First-principles data

- CaIrSr2 (space group Pnma, orthorhombic), (0 1 0)-oriented surface, slab thickness = 14.5 Å: DFT-PBEsol surface energy per unit area 0.45 J/m^2
- Mg4YCu2 (space group R-3m), (10-11) surface, 8.1 Å film: DFT-r2SCAN surface energy per unit area 1.01 J/m^2